First-principles data

At the PBEsol level, the (100) surface of Al5PSb4 in I-4 (19.0 Å film) shows a calculated VBM–CBM gap of 0.35 eV.

According to HISS, ZrNH in F-43m, No. 216 has a calculated VBM–CBM gap of 3.28 eV.

According to HSE06, the (110) surface of Ti6C5 in C2/m (13.1 Å film) has a calculated VBM–CBM gap of 0.00 eV.

At the optB88-vdW level, ordered SnS0.5Te0.5 in Pmc2_1, No. 26 shows a calculated VBM–CBM gap of 0.62 eV.

According to PBEsol, the (010) surface of BaO6Cl2 in Fdd2 (10.0 Å film) has a calculated VBM–CBM gap of 5.13 eV.

According to HISS, IrAl2 in P-62m, No. 189 has a calculated VBM–CBM gap of 0.00 eV.

At the HSE12s level, Ag4ZnCdSi2S4Se4 in P1 shows a calculated VBM–CBM gap of 1.88 eV.

At the PBEsol level, the (1 1 0) surface of Cr5Ir in P4/mmm, No. 123 (8.0 Å thick) (remark: doubtful) shows a calculated VBM–CBM gap of 0.00 eV.

At the HISS level, the (1 0 0) surface of RuNi4Al5 in C2/m, No. 12 (5.9 Å thick) shows a calculated VBM–CBM gap of 0.00 eV.

At the r²SCAN level, the (1 0 0) surface of Sr2Fe2OSe2F2 in I4/mmm, No. 139 (4.0 Å thick) shows a calculated VBM–CBM gap of 0.34 eV.

At the HSE06 level, the (11-20) surface of BaTiH4 in R-3m, No. 166 (5.2 Å thick) (remark: doubtful) shows a calculated VBM–CBM gap of 0.20 eV.

According to HSE06+D3, Sb3AsSe6 in P2_1/m, No. 11 has a calculated VBM–CBM gap of 0.36 eV.

At the HSE06 level, the (1 1 0) surface of ordered Mg0.2Cd0.8O in I4/mmm, No. 139 (9.3 Å thick) shows a calculated VBM–CBM gap of 1.29 eV.

At the r²SCAN level, the (10-10) surface of Sc3AgAl3Ge2 in P-62m, No. 189 (17.5 Å thick) shows a calculated VBM–CBM gap of 0.00 eV.

At the HSE06 level, ordered Al0.75In0.25P0.25Sb0.75 in Pm, No. 6 shows a calculated VBM–CBM gap of 0.59 eV.

As measured, bulk SiTe (amorphous) has an optical gap of 1.24 eV (mobility edge to mobility edge transition, pump-probe reflectivity). According to HSE06+D3, a sheet of SiTe in Cmc21 (2 layers) has a calculated VBM–CBM gap of 1.16 eV.

According to GW (G₀W₀@r2SCAN), ordered Ga0.6Al0.4P0.8Sb0.2 in C2, No. 5 has a calculated VBM–CBM gap of 1.61 eV.

According to LDA, the (11-20) surface of GdB2 in P6/mmm, No. 191 (8.2 Å thick) has a calculated VBM–CBM gap of 0.00 eV.

At the AM05 level, LaPd8In2 in P-1, No. 2 shows a calculated VBM–CBM gap of 0.00 eV.

Measurements on HGaO2 (α, orthorhombic, Pnma) find an optical gap of 5.27 eV (direct allowed, sol-gel film on quartz annealed at 300 C, UV-VIS absorption). At the HSE06 level, the (0 1 0) surface of α-HGaO2 in Pnma, No. 62 (7.4 Å thick) shows a calculated VBM–CBM gap of 4.37 eV.

According to HSE06, Rh4CoNi5 in C2/m, No. 12 has a calculated VBM–CBM gap of 0.00 eV.

In the lab, UNi2In (Fm-3m) shows a band gap of 0 eV (MnCu2Al type, a metal, no gap). According to HSE06, L21 UNi2In has a calculated VBM–CBM gap of 0.00 eV.

According to HSE06, HfZrTi2Al3 in Amm2, No. 38 has a calculated VBM–CBM gap of 0.00 eV.

At the HSE12s level, the (1 1 0) surface of GaAsO4 in C222_1, No. 20 (10.0 Å thick) shows a calculated VBM–CBM gap of 5.28 eV.